First-principles data

r2SCAN+rVV10 run on trigonal Tl2Mg2S5 (P-3m1) finished: V/N = 22.9 Å³ per atom
r2SCAN+rVV10 run on tetragonal K2HgO2 (I4/mmm) finished: compression modulus = 37 GPa
HSE06 run on BaTe2 (I4/mcm) finished: computed Eg (direct) = 1.95 eV, bandgap calculated with spin–orbit coupling (SOC) = 1.06 eV
r²SCAN run on FeHf7Zr8O32 (I-42m) (remark: the magnetic order is undecided) finished: max. atomic moment = 3.10 Bohr magnetons, net magnetization = 0.09 T, energetic preference for ferromagnetism over the lowest-lying alternative ordering = 0.0 meV per magnetic atom
r²SCAN run on Cd3(BO3)2 (P-1) finished: ΔHf = -1.92 eV/atom
the study of adsorption in HSE06 (starting from r2SCAN's structures) run on Sc4InN3 (P63/mmc), (0001) surface finished: CO adsorption energy (HSE06) = -2.82 eV
r²SCAN run on Pr2Sn3Bi (Cmmm), (131) surface finished: workfunction = 3.86 eV
r2SCAN+U run on HfV3O9 (Cc) finished: O vacancy formation energy E_vac at the surface = 1.82 eV
r²SCAN run on orthorhombic LuThNi10 (Pmmm) finished: theoretical density = 10.32 g/cm³, decomposition energy ΔEd (compound minus competing phases) = 3 meV per atom, E_coh per atom = 5.06 eV/atom, density of states at the Fermi level = 0.74 per eV per atom
r²SCAN run on orthorhombic BaNd2CoO5 (Immm) (remark: without LO-TO splitting) finished: highest optical phonon frequency at Γ = 698 cm-1
r²SCAN run on tetragonal BaAuTl3 (I4mm) finished: net magnetic moment μ = 0.00 μB/atom
r2SCAN+rVV10 run on orthorhombic Nb5B6 (Cmmm) finished: net magnetic moment μ = 0.00 μB/atom
r2SCAN+rVV10 run on Mg2RhCu3 (R-3m), (10-17) surface finished: workfunction = 3.96 eV
r2SCAN+rVV10 run on cubic Zr3TiO (Pm-3m) finished: V/N = 17.8 Å³ per atom
r²SCAN run on monoclinic SrNb15N20 (Cm) finished: theoretical density = 6.94 g/cm³, decomposition energy ΔEd (compound minus competing phases) = 105 meV per atom, E_coh per atom = 6.53 eV/atom, density of states at the Fermi level = 0.18 per eV per atom
r²SCAN run on cubic Sr2Ta2O7 (Fd-3m) finished: theoretical density = 7.16 g/cm³, decomposition energy ΔEd (compound minus competing phases) = 56 meV per atom, E_coh per atom = 6.85 eV/atom